PBEsol gives the (001) surface of RuFeIr3 (C2/m) (10.2 Å film) a D(E) averaged from about 0.2 eV below to about 0.2 eV above EF of 1.142 states/eV per atom, an electron spin polarization in an energy window around EF of 3.62 % and a largest local magnetic moment (spin contribution) of 2.051 μB.
TM predicts that a (001) slab of RbSbS2 (P-1, No. 2) (slab thickness = 11.5 Å) (remark: doubtful: it includes the strain energy of another functional's geometry) has an E_surf of 0.20 J/m².
GW (G0W0 from HSE06) gives SrAg6F8 (R-3, No. 148) a calculated widest DOS gap near the Fermi level EF of 3.433 eV and a calculated HOMO-LUMO gap of 3.433 eV.
r²SCAN predicts that the Ga_{P}^{0} defect (site 2 of 3) in Ga2Al2NP3 (P1, No. 1) (32-atom simulation cell) has a calculated HOMO-LUMO gap of 0.051 eV.
HSE06 gives Mn2HfWO8 (Cmmm, No. 65) (remark: not the ground state) a calculated band gap of 2.54 eV.
vdW-DF3-opt2 gives GeSeTe (C2/m) (remark: doubtful: it includes the strain energy of another functional's geometry) a formation energy per atom of -0.07 eV atom⁻¹.
N12 gives the Pd_{In} defect in φ-AgIn2 (I4/mcm, No. 140) (1/16 substitution) a D(E) averaged from about 0.4 eV below to about 0.4 eV above EF of 0.391 states/eV per atom.
HSE06 gives Ag2GaAlTe4 (Fmm2, No. 42) an average volume per atom of 30.8 Å³/atom.